Computed values

Hf3S2SeTe3 [P31m] by rVV10 -> elastic constant C33 40.01 GPa, elastic constant C44 10.23 GPa, Poisson's ratio (Hill average) 0.243
Cr3Si-type Mo3Pt, Fe replacing Pt, 1 in 8 by r2SCAN -> density of states within about 0.4 eV of the Fermi level 0.916 states/eV per atom, spin polarisation near the Fermi level -1.29 %, net spin moment of the cell 3.528 μB, largest spin moment on one atom 2.880 μB
rhombohedral Mg2SeTe [R-3m], (11-20)-oriented surface, 8.0 Å film by PBEsol -> electron affinity 3.87 eV
monoclinic In3SbS6 [P2_1/m], (010)-oriented surface, 5.8 Å film by HSE06 -> ionization energy 6.15 eV
tetragonal AgAuGa2Se4 [I-4], Cd replacing Ga (site 1 of 2), 1 in 10 by vdW-DF-cx (remark: doubtful: it includes the strain energy of another functional's geometry) -> substitution energy 0.74 eV
AlB2-type CrB2 [P6/mmm], (11-20)-oriented surface, 4.4 Å film by PET-OMat-S (machine-learned potential) -> surface energy 2.71 J/m²
half-Heusler TiRhSb, Zr replacing Ti, 1 in 8 by r2SCAN -> calculated widest gap near the Fermi level 0.938 eV, calculated gap between filled and empty levels 0.938 eV
stannite-type Cu2ZnSnS4, Lu replacing Sn, 1 in 4 by PBEsol -> lattice constant a 5.389 Å, lattice constant c 10.77 Å, mean distance from the doped site to its 4 nearest neighbours 2.518 Å, change in volume per atom 0.588 %
Nb2Sn3 [Cmce] by WC (remark: doubtful: it includes the strain energy of another functional's geometry) -> formation energy -0.14 eV per atom
tetragonal Cd4FeOSe4 [I-4], (100)-oriented surface, 9.1 Å film by PBEsol+DMFT -> calculated band gap 0.40 eV
tetragonal Zr3RuRh2 [P4/mmm], Pd replacing Ru, 1 in 4 by PET-OMat-S (machine-learned potential) -> substitution energy 0.16 eV
Fe3Ir [R-3m], (0001) surface, 3.4 Å film by LDA -> magnetic moment 2.05 μB per atom
tetragonal Ba2Nb5O9 [P4/mmm], Sb replacing Nb (5-fold site), 1 in 10 by HISS -> density of states within about 0.4 eV of the Fermi level 0.144 states/eV per atom
rhombohedral KTlI2 [R-3m] by MACE-MPA-0 (machine-learned potential) -> volume 45.9 Å³ per atom
monoclinic Y5S7 [C2/m], Se replacing S (site 2 of 4), 1 in 21 by PBEsol -> density of states within about 0.4 eV of the Fermi level 0.176 states/eV per atom
tetragonal Sc3Ni2Ga [P4/mmm] by HSE06 -> density of states within about 0.2 eV of the Fermi level 0.450 states/eV per atom
rhombohedral VMo4 [R-3m], (0001)-oriented surface, 13.4 Å film by PBEsol -> work function 4.02 eV
rhombohedral MgVN2 [R-3m], (10-10)-oriented surface, 6.7 Å film by mBEEF -> electron affinity 4.49 eV
trigonal Ga6N4PAs [P3m1], Sn replacing Ga (site 5 of 6), 1 in 18 by r2SCAN -> lattice constant a 3.451 Å, lattice constant c 17.07 Å, mean distance from the doped site to its 4 nearest neighbours 2.393 Å, change in volume per atom 1.881 %
monoclinic Sr2InSbO6 [C2/m], P replacing O (3-fold site), 1 in 18 by SevenNet-0 (machine-learned potential) -> substitution energy 5.61 eV
WCrFeAl [F-43m], Si substituting for Al, 1 in 8 by BEEF-vdW -> density of states within about 0.4 eV of the Fermi level 0.938 states/eV per atom, spin polarisation near the Fermi level -44.73 %, net spin moment of the cell 6.744 μB, largest spin moment on one atom 0.598 μB
tetragonal YTaAl [P4/nmm], (100)-oriented surface, 8.1 Å film by HSE06 (remark: doubtful: it includes the strain energy of another functional's geometry) -> surface energy 1.73 J/m²
monoclinic Ta5Nb3N6 [C2/m] by vdW-DF-cx (remark: doubtful: it includes the strain energy of another functional's geometry) -> formation energy -1.31 eV per atom
spinel Mg2VO4 by r2SCAN (remark: doubtful: this method may have relaxed the cell to another structure than the given one) -> density of states within about 0.4 eV of the Fermi level 0.191 states/eV per atom
trigonal GaAlP2 [P3m1], Pb replacing Al (site 3 of 4), 1 in 16 by PET-OMat-S (machine-learned potential) -> substitution energy 2.32 eV
wurtzite GaP [P63mc], Ca substituting for Ga, 1 in 18 by WC (remark: doubtful) -> net spin moment of the cell 0.256 μB, largest spin moment on one atom 0.018 μB
trigonal InGa7Te3Se5 [P3m1], Al replacing Ga (site 3 of 7), 1 in 21 by HSE06+D3(BJ) -> calculated widest gap near the Fermi level 1.120 eV, calculated gap between filled and empty levels 1.120 eV
CsLiCdTe2 [I-4m2], Rb substituting for Cs, 1 in 9 by SevenNet-l3i5 (machine-learned potential) -> substitution energy 0.11 eV
tetragonal Ni3Fe [P4/mmm], (110)-oriented surface, 7.0 Å film by BEEF-vdW -> calculated band gap 0.00 eV
orthorhombic TiMoSi [Pnma], (001)-oriented surface, 16.1 Å film by HSE06 (remark: doubtful: it includes the strain energy of another functional's geometry) -> surface energy 2.70 J/m²
GaAlPAs [P3m1], Si substituting for P, 1 in 9 by sX-LDA (remark: doubtful) -> net spin moment of the cell 1 μB
hexagonal Zr3PdAu2Zn3 [P-62m], (10-10)-oriented surface, 19.3 Å film by HSE06 -> work function 4.10 eV